Calculated properties

## Si₂H₆(a) → SiH₃SiH₂(a) + H(a) on the Mo(110) surface with a preadsorbed fluorine density of 7.1 atoms/nm², 1.12 nm² cell
harmonic transition-state theory on optB88-vdW//rev-vdW-DF2 results
remark: the same calculation in rev-vdW-DF2 missed its lab check on clean surfaces' barriers; the barrier may be far too high, as the path may not begin at the reactant's lowest pose; the layer rearranges into a higher form than its reference, and a lower one may exist
decadic logarithm of the reactive sticking coefficient at 300 °C in the absence of blocking by the layer: 0.0

## the reaction HCOOH* → CHOH* + O* on Ru(0001) precovered with 9.8 CO per nm², 1.02 nm² cell
harmonic transition-state theory on rev-vdW-DF2 results
remark: this method missed its lab check on clean surfaces' barriers; any barrier to entering the layer is left out
decadic logarithm of the reactive sticking coefficient at 300 °C in the absence of blocking by the layer: -7.6

## reaction Rh(acac)(cod)* → Rh(acac)* + cod* on Rh(111) precovered with 10.2 Si per nm², 1.57 nm² cell, acac: acetylacetonate, cod: 1,5-cyclooctadiene
harmonic transition-state theory on RPBE//rev-vdW-DF2 results
remark: the barrier may be far too high, as the path may not begin at the reactant's lowest pose; the surface itself rearranges; only an estimate, as no saddle converged; may be too fast, as any rise to the separated fragments isn't counted
log₁₀ of the surface reaction probability per collision from the gas phase at 300 °C: -10.0